{"formula": "Rb3Cr3Se5S", "sg": "Cm", "xc": "PBEsol", "magnetic moment [μ_B/atom]": 0.75}
{"formula": "MnB4", "sg": "Pnnm", "xc": "HSE06", "magnetic moment [μ_B/atom]": 0.15}
{"formula": "AlMn₃", "sg": "Fm3̄m, cubic", "xc": "PBEsol", "remark": "not the ground state", "magnetic moment [μ_B/atom]": 0.47}
{"formula": "La₂SmO₄Br", "sg": "P4/mmm, tetragonal", "xc": "r²SCAN", "magnetic moment [μ_B/atom]": 0.62}
{"formula": "GaNiPdZr", "sg": "F4̄3m, cubic", "case": "constrained to the ZrPdNiSn lattice", "xc": "PBEsol", "magnetic moment [μ_B/atom]": 0.00}
{"formula": "Y2Fe4SnSi3", "sg": "Amm2", "xc": "HSE06", "magnetic moment [μ_B/atom]": 1.13}
{"formula": "inverse Heusler AlFeMn₂", "sg": "F4̄3m, cubic", "case": "constrained to the Mn₂FeGa lattice", "xc": "PBEsol", "remark": "doubtful", "magnetic moment [μ_B/atom]": 0.26}
{"formula": "AgCo₄Nb", "sg": "F4̄3m, cubic", "xc": "r²SCAN", "magnetic moment [μ_B/atom]": 0.97}
{"formula": "monoclinic wolframite-type copper(II) tungstate", "case": "+3% (010) biaxial strain, out-of-plane dimension fixed", "xc": "PBEsol", "remark": "not the ground state", "magnetic moment [μ_B/atom]": 0.16}
{"formula": "In₃Fe₂Mn", "sg": "P4/mmm, tetragonal", "xc": "LDA", "magnetic moment [μ_B/atom]": 1.12}
{"formula": "CoNbTiSi₂", "sg": "I4̄m2, tetragonal", "xc": "WC", "magnetic moment [μ_B/atom]": 0.36}
{"formula": "Zr2MnCo6Sn3", "sg": "Immm", "xc": "r2SCAN+rVV10", "magnetic moment [μ_B/atom]": 0.75}
{"formula": "Al₂CoFe₅V₄", "sg": "I4/mmm, tetragonal", "xc": "PBEsol", "magnetic moment [μ_B/atom]": 0.22}
{"formula": "Al₂Mn", "sg": "P4/mmm, tetragonal", "xc": "HSE06", "magnetic moment [μ_B/atom]": 1.00}
{"formula": "V₂ZrO₄", "sg": "Imma, orthorhombic", "case": "constrained to the TiV₂O₄ lattice", "xc": "PBEsol", "magnetic moment [μ_B/atom]": 0.00}
{"formula": "PtMnO₄", "sg": "P1̄, triclinic", "xc": "TASK", "magnetic moment [μ_B/atom]": 0.00}